DFT results

Compound & Space group & System & Theory & Remark & Result \\
\hline
beta-Ga$_{2}$O$_{3}$ & - & Be$_{\mathrm{Ga}}$-Li$_{\mathrm{i}}$ associate, charge +1, spin 1/2, on the Ga site with 4 O at a mean 1.84 Å, about Cs symmetry, nucleus: Ga with 5 O at 1.82 to 1.99 Å and 1 Li at 2.36 Å, 2.35 Å from the atom with the most spin & DD-PBE0 on HSE06 geometries & the isotropic part lacks core polarization & isotropic hyperfine parameter a(⁶⁹Ga) -90.0 MHz; axial hyperfine coupling constant b of ⁶⁹Ga (with A∥ = a + 2b) 2.36 MHz \\
TaLiO$_{3}$ & R3c & LiNbO3-type structure, in biaxial tension in (11-20), equal strains in the plane, free along its normal & r2SCAN & past the first instability in r2SCAN & length of the most stretched Li–O bond at 16.5% biaxial strain 3.315 Å; length of the most stretched Li–O bond at 17% biaxial strain 3.374 Å; length of the most stretched Li–O bond at 18% biaxial strain 3.755 Å \\